Calculated properties

(1̄11)-oriented monoclinic HfO₂ after surface hydroxylation (2.3 × 10¹⁴ terminal and 2.3 × 10¹⁴ bridging OH groups/cm²), Co atom (in C5H5Co; bonded to 5 C, and to 2 O of the surface) of the adsorbed product of the step O-H* + CoCp2 → O-Co(C5H5)* + CpH, areal coverage of 0.76 per square nanometer
functional: HSE06 ΔSCF on r2SCAN+rVV10 geometries
remark: not checked against measurements; the product may have lower forms; less sure, as electrons probably drifted into a level that the hole pulls down; about the mean of a spin-split line; less sure for a transition metal in a compound
Co 2p3/2 XPS binding-energy shift relative to the Co with 7 C neighbours in gas-phase CoCp(CO)2: -1.14 eV

clean β-Si₃N₄(0001) surface, Co atom (in C12H9Co2O6; bonded to 5 C and Co; one of 2 alike) of reacted dicobalt hexacarbonyl tert-butylacetylene (split into C12H9Co2O6 (on N and Si) and H (on N)), areal coverage of 0.67 per square nanometer
functional: HSE06 ΔSCF on r2SCAN+rVV10 geometries
remark: not checked against measurements; the surface is metastable, as it has a lower form; other products may be lower; less sure for a transition metal in a compound
core-level Co 2p3/2 binding-energy shift (relative to Co bonded to 5 C and Co in gaseous CCTBA): -0.75 eV